Simulation summary

## wurtzite MgTe [P6<sub>3</sub>mc, No. 186]
HSE06@PBE results
theoretical widest gap near the Fermi level: 3.334 eV
theoretical gap between filled and empty levels: 3.334 eV
lab value: band gap = 3.49 eV (β, wurtzite, direct)

## BiSb<sub>3</sub>SeTe<sub>5</sub>, substitutional P on the Te site (P<sub>Te</sub>) (site 1 of 5) in a sheet, 20% P
PBE+D4+SOC results
theoretical widest gap near the Fermi level: 0.415 eV
theoretical gap between filled and empty levels: 0.000 eV

## AgP<sub>2</sub>BiS<sub>6</sub>, substitutional Si on the P site (Si<sub>P</sub>) (site 1 of 2) in a sheet, 1 in 6
HSE06 hybrid DFT results
theoretical widest gap near the Fermi level: 2.222 eV
theoretical gap between filled and empty levels: 0.389 eV
largest spin moment on one atom: 0.060 μB

## Sb<sub>4</sub>SeTe<sub>5</sub> [P1, No. 1], neutral Sb vacancy (V<sub>Sb</sub>) (site 3 of 4), 30-atom cell
r2SCAN+rVV10 results
theoretical widest gap near the Fermi level: 0.517 eV
theoretical gap between filled and empty levels: 0.000 eV